- BiKTe2 [R-3m]: PET-OMat-S (machine-learned potential) V/N 38.1 Å³ per atom
- RaPo [Fm-3m]: HSE12 computed bandgap energy 2.42 eV
- ScZn2Zr [P4/mmm], neutral Zn-on-Zr antisite, 32-atom supercell: r²SCAN+SOC electronic density of states near the Fermi level (within about 0.4 eV) 0.695 states/eV per atom
- BaGeNi [Pnma]: r²SCAN+rVV10 electronic density of states near the Fermi level (within about 0.4 eV) 0.563 states/eV per atom
- Cs2AuCdO [P-1]: r2SCAN electronic density of states near the Fermi level (within about 0.4 eV) 0.177 states/eV per atom
- Cu2P3Zr2 [P-1], neutral P-on-Cu antisite (4-fold site), supercell size: 28 atoms, reference: pure elements: PBEsol energy of formation 1.67 eV
- 2H-CrS2 [P63/mmc]: rVV10 lattice parameter a 3.082 angstrom, c lattice constant 12.26 angstrom
- (010) Cu4La3Ru2 surface [C2/m], 8.4 Å thick film: HSE06 (remark: doubtful: it includes the strain energy of another functional's geometry) surface energy 0.84 J m-2
- Mn3Fe3Ga2 [Pmmm], neutral Fe vacancy (site 2 of 3), 32-atom cell, from the pure elements: PBEsol energy of formation 1.91 eV
- GeNi12Zn3 [Im-3m]: MACE-MPA-0 (machine-learned potential) ΔHf -0.16 eV/atom
- (11-20) GeIrLa surface [P6_3/mmc], 4.3 Å thick film: HISS (remark: doubtful) electronic density of states near the Fermi level (within about 0.2 eV) 0.421 states/eV per atom
- Ge3Si2Sn [P6_3mc], neutral Si-on-Ge antisite (next to 3 Si and 1 Sn), supercell size: 36 atoms, reference: pure elements: r2SCAN energy of formation 0.10 eV
- Au2Sb [P6_3/mmc], Ga replacing Sb, 1/8 substitution: rMS-RPBEl electronic density of states near the Fermi level (within about 0.4 eV) 0.362 states/eV per atom
- (10-10) NTi3Zn surface [P6_3/mmc], 9.8 Å thick film: LDA (remark: doubtful: it includes the strain energy of another functional's geometry) surface energy 2.27 J m-2
- Ag2STe [Pc], neutral F interstitial, supercell size: 32 atoms, reference: pure elements: r2SCAN (remark: doubtful: it includes the strain energy of another functional's geometry) energy of formation -1.18 eV
- N4Sc3Zr [Pm-3m], neutral Sc vacancy defect, 32-atom supercell: r2SCAN electronic density of states near the Fermi level (within about 0.4 eV) 0.079 states/eV per atom
- cubic Hf3N4 [I-43d], Mn substituting for Hf, 16.7% Mn: LDA (VWN) cell spin magnetic moment 3 Bohr magnetons, largest single-site spin moment (m_max) 2.405 Bohr magnetons
- (001) Ca2Ni surface [Cmcm], 6.0 Å thick film: HISS E_vac − EF 2.43 eV
- FrLuS2, (11-20)-oriented film, ~8 Å thick, indexed on the ordered crystal's axes, outermost Fr replaced by Cs: HISS computed lowest direct bandgap 3.693 eV
- Al3CuPt4 [C2/m], Sn replacing Al (next to 4 Al and 8 Pt), 1/12 substitution: PBEsol substitutional energy 2.35 eV
- (10-11) Co4Pd surface [P-3m1], 8.8 Å thick film: PBEsol mean distance to the closest neighbouring atom 2.403 angstrom, geometric slab thickness excluding atomic radii 7.955 angstrom, shortest interatomic distance d_min 2.307 angstrom
- CuVZn6 [P4/mmm], neutral vanadium-on-Zn antisite (next to 2 Cu, 2 V and 8 Zn), supercell size: 32 atoms, reference: pure elements: optB88-vdW (remark: doubtful: it includes the strain energy of another functional's geometry) energy of formation 0.32 eV
- Be2SSe5Zn4 [P3m1], neutral S vacancy defect, 48-atom supercell: RS-DDH computed largest energy gap near the Fermi level 2.730 eV, computed ε(lowest unoccupied) − ε(highest occupied) 2.730 eV
- Ca3AuAl3Ge2 [P31m], neutral B interstitial, 27-atom cell: HSE06 electronic density of states near the Fermi level (within about 0.4 eV) 0.210 states/eV per atom
- AsGeLa2Ni2 [P-6m2], Si replacing Ge, 1/4 substitution: r2SCAN substitutional energy 0.05 eV
- AlMoN2Ta2 [P2_1/m]: HSE06 electronic density of states near the Fermi level (within about 0.4 eV) 0.297 states/eV per atom
- HfPtS4 [P-3m1], neutral S vacancy defect (next to 3 Hf), supercell size: 24 atoms, reference: pure elements: r2SCAN (remark: doubtful: it includes the strain energy of another functional's geometry) energy of formation 4.24 eV
- 2H-copper aluminum oxide [P6_3/mmc]: HSE06 computed bandgap energy 3.48 eV
- (010) F6GaPd surface [P-1], 11.2 Å thick film: HSE06 computed bandgap energy 0.00 eV
- Ge4Mo2Si4TaW [Imm2]: LDA electronic density of states near the Fermi level (within about 0.4 eV) 0.279 states/eV per atom
- HfPt2 [I4/mmm]: r2SCAN electronic density of states near the Fermi level (within about 0.2 eV) 0.500 states/eV per atom, Fermi-surface average of vF 4.587 10⁵ m/s
- Ag2CdSiSSe3 [Cm], (010) surface, 12.2 Å film: PBEsol E_vac − E_CBM 4.59 eV